Simulation summary

Q: What does HISS+SOC give for a sheet of Mo5S3Se7 [Cm] (2 layers)?
A: The calculated smallest direct gap is 1.800 eV.

Q: What does rev-vdW-DF2 give for SnSi7C2 [Cm]?
A: The density of states within about 0.4 eV of the Fermi level is 0.046 states/eV per atom.

Task: estimate the HSE06 result for Li2Ga2Se3S [C2].
Answer: energy of formation -1.1 eV per atom

Task: estimate the r²SCAN result for the Al12Re(001) surface [Im-3] (7.5 Å thick) (remark: doubtful).
Answer: work function 4.0 eV